First-principles data

At the RPBE on rescaled r2SCAN geometries level, a self-supporting film (orientation (112), thickness 0.45 nm) of niobium arsenide (NbAs) (space group I4₁md) (thickness: 4 atomic layers, surfaces: nonequivalent, top termination: Nb, temperature: 300 K, current direction: [11̄0]) (remark: not checked against measurements; gapped, so only thermal carriers conduct and the value is very unsure) shows a ballistic conductance per width of 0.127 G₀/nm, a ballistic conductance per cross-sectional area of 0.0216 ×10¹⁵ S/m², a ratio to the bulk's ballistic conductance per area of 0.359 and a ratio to the bulk's conductivity (at the same constant relaxation time) of 0.134.

According to PBEsol on rescaled r2SCAN geometries, a self-supporting film (orientation (110), thickness 1.88 nm) of scandium trialuminide (Al₃Sc) (space group Pm3̄m) (conduction along [001] at 300 K, 13 layers of atoms, each face ending in aluminum) (remark: not checked against measurements) has a ballistic conductance per width (Fermi level shifted by -0.2 eV) of 13.4 G₀/nm, a ballistic conductance per width (Fermi level shifted by -0.1 eV) of 13.1 G₀/nm, a ballistic conductance per width (Fermi level shifted by +0.1 eV) of 11.5 G₀/nm and a ballistic conductance per width (Fermi level shifted by +0.2 eV) of 11.4 G₀/nm.

According to DFT-r2SCAN, a free-standing 0.84 nm thick (001) film of NiSi (space group Pnma) (12 atomic layers, both faces Si-terminated and cut 0.59 Å above the next Ni layer, with 5.9 O atoms/nm² adsorbed in an ordered layer on the top face, 300 K, current along [010]) (remark: not checked against measurements) has a ballistic conductance per width (Fermi level shifted by -0.2 eV) of 4.60 G₀/nm, a ballistic conductance per width (Fermi level shifted by -0.1 eV) of 4.85 G₀/nm, a ballistic conductance per width (Fermi level shifted by +0.1 eV) of 5.64 G₀/nm and a ballistic conductance per width (Fermi level shifted by +0.2 eV) of 5.91 G₀/nm.

According to RPBE on rescaled r2SCAN geometries, a self-supporting film (orientation (110), thickness 1.21 nm) of nickel monoaluminide (NiAl) (space group Pm3̄m) (6-atomic-layer slab, ordered Cl adsorption on the top side at a coverage of 8.6 × 10¹⁴ atoms/cm², conduction along [11̄0] at 300 K) (remark: not checked against measurements; the adsorbed atoms are so close that they probably repel and overlap) has a ballistic conductance per width of 10.8 G₀/nm, a ballistic conductance per cross-sectional area of 0.676 ×10¹⁵ S/m², a ratio to the bulk's ballistic conductance per area of 0.678, a ratio to the bulk's conductivity (at the same constant relaxation time) of 0.488 and a ratio to the clean film's ballistic conductance (along the same crystal direction) of 0.776.

At the DFT-r2SCAN level, a self-supporting film (orientation (0001), thickness 0.48 nm) of molybdenum phosphide (MoP) (space group P6̄m2) (conduction along [112̄0] at 300 K, 3 layers of atoms, each face ending in phosphorus) (remark: not checked against measurements; a lower magnetic state may have been missed) shows a ballistic conductance per width of 7.88 G₀/nm, a ballistic conductance per cross-sectional area of 1.28 ×10¹⁵ S/m², a ratio to the bulk's ballistic conductance per area of 2.13 and a ratio to the bulk's conductivity (at the same constant relaxation time) of 1.25.

According to RPBE on rescaled r2SCAN geometries, a self-supporting film (orientation (100), thickness 1.37 nm) of zirconium nitride (ZrN) (space group Fm3̄m) (6 ML, T = 300 K, I ∥ [001]) (remark: not checked against measurements) has a ballistic conductance per width of 15.0 G₀/nm, a ballistic conductance per cross-sectional area of 0.841 ×10¹⁵ S/m², a ratio to the bulk's ballistic conductance per area of 0.816 and a ratio to the bulk's conductivity (at the same constant relaxation time) of 0.760.

According to PBEsol on rescaled r2SCAN geometries, a self-supporting film (orientation (001), thickness 0.35 nm) of dinickel silicide (Ni₂Si) (space group Pnma) ([100] transport at 300 K, 6 atomic layers, two Ni-terminated surfaces with an as-cut outer Ni–Si interlayer distance of 0.64 Å) (remark: not checked against measurements) has a ballistic conductance per width (Fermi level shifted by -0.2 eV) of 3.42 G₀/nm, a ballistic conductance per width (Fermi level shifted by -0.1 eV) of 3.59 G₀/nm, a ballistic conductance per width (Fermi level shifted by +0.1 eV) of 2.52 G₀/nm and a ballistic conductance per width (Fermi level shifted by +0.2 eV) of 2.42 G₀/nm.

At the RPBE on rescaled r2SCAN geometries level, a self-supporting film (orientation (100), thickness 0.72 nm) of copper (Cu) (space group Fm3̄m) (4-atomic-layer slab, ordered F adsorption on the top side at a coverage of 7.8 × 10¹⁴ atoms/cm², conduction along [011] at 300 K) (remark: not checked against measurements) shows a ballistic conductance per width (Fermi level shifted by -0.2 eV) of 7.19 G₀/nm, a ballistic conductance per width (Fermi level shifted by -0.1 eV) of 6.67 G₀/nm, a ballistic conductance per width (Fermi level shifted by +0.1 eV) of 5.05 G₀/nm and a ballistic conductance per width (Fermi level shifted by +0.2 eV) of 4.62 G₀/nm.

At the DFT-r2SCAN level, a self-supporting film (orientation (111), thickness 1.11 nm) of iridium (Ir) (space group Fm3̄m) (5-atomic-layer slab, ordered O adsorption on the top side at a coverage of 7.8 × 10¹⁴ atoms/cm², conduction along [101̄] at 300 K) (remark: not checked against measurements) shows a ballistic conductance per width of 21.5 G₀/nm, a ballistic conductance per cross-sectional area of 1.50 ×10¹⁵ S/m², a ratio to the bulk's ballistic conductance per area of 0.748 and a ratio to the bulk's conductivity (at the same constant relaxation time) of 0.497.

According to PBEsol on rescaled r2SCAN geometries, a self-supporting film (orientation (100), thickness 0.63 nm) of tungsten (W) (space group Im3̄m) (4 ML, T = 300 K, I ∥ [001]) (remark: not checked against measurements; functionals differ widely on its moments) has a ballistic conductance per width of 9.09 G₀/nm, a ballistic conductance per cross-sectional area of 1.12 ×10¹⁵ S/m², a ratio to the bulk's ballistic conductance per area of 1.13 and a ratio to the bulk's conductivity (at the same constant relaxation time) of 0.519.

At the DFT-r2SCAN level, a self-supporting film (orientation (0001), thickness 0.64 nm) of ruthenium (Ru) (space group P6₃/mmc) (3-atomic-layer slab, ordered F adsorption on the top side at a coverage of 7.9 × 10¹⁴ atoms/cm², conduction along [112̄0] at 300 K) (remark: not checked against measurements) shows a ballistic conductance per width of 11.7 G₀/nm, a ballistic conductance per cross-sectional area of 1.42 ×10¹⁵ S/m², a ratio to the bulk's ballistic conductance per area of 0.972, a ratio to the bulk's conductivity (at the same constant relaxation time) of 0.827 and a ratio to the clean film's ballistic conductance (along the same crystal direction) of 0.868.

At the DFT-r2SCAN level, a free-standing 0.67 nm thick (110) film of Mo (space group Im-3m) (3 atomic layers, with 7.1 Cl atoms/nm² adsorbed in an ordered layer on the top face, 300 K, current along [1-1-1]) (remark: not checked against measurements; the adsorbed atoms are so close that they probably repel and overlap) shows a ballistic conductance per width (Fermi level shifted by -0.2 eV) of 10.0 G₀/nm, a ballistic conductance per width (Fermi level shifted by -0.1 eV) of 9.79 G₀/nm, a ballistic conductance per width (Fermi level shifted by +0.1 eV) of 9.70 G₀/nm and a ballistic conductance per width (Fermi level shifted by +0.2 eV) of 10.3 G₀/nm.